| compound | symmetry | system | method | remark | highest zone-center phonon [cm⁻¹] |
|---|---|---|---|---|---|
| Al2Ga5P3Sb4 | R3m, #160 | pressurized to 3 GPa | r²SCAN | without LO-TO splitting | 458 |
| Ag9Au | P4/mmm, #123 | - | PET-OMat-S (machine-learned potential) | without LO-TO splitting | 154 |
| CdCu2Se3SiTe | Cm, #8 | - | r²SCAN | without LO-TO splitting | 393 |
| Pb3HgS4 | P4/mmm | - | HISS | without LO-TO splitting | 288 |
| BaIrNiGa | R3m | - | HSE | without LO-TO splitting | 234 |
| GaYZn | P63mc, #186 | pressurized to 12 GPa | PET-OMAD-S (machine-learned potential) | without LO-TO splitting | 257 |
| Hf2Rh9Ti | P-3m1, #164 | - | GGA-PBEsol | without LO-TO splitting | 246 |
| Bi2CaHfO6 | R3, #146 | -3.6% biaxial strain parallel to (0001) | r²SCAN | without LO-TO splitting | 682 |
| GaI4NaRb2 | P2/m, #10 | pressurized to 1 GPa | GGA-PBEsol | without LO-TO splitting | 140 |
| Al2N4SnZn | I-4, #82 | - | MACE-MPA-0 (machine-learned potential) | without LO-TO splitting | 665 |
| CSi2SrW2 | P4/mmm, #123 | - | MACE-MPA-0 (machine-learned potential) | without LO-TO splitting | 493 |
| Ni3Pt | R-3m, #166 | +4.5% [1-100]/[0001] shear strain | PET-OMat-S (machine-learned potential) | without LO-TO splitting | 285 |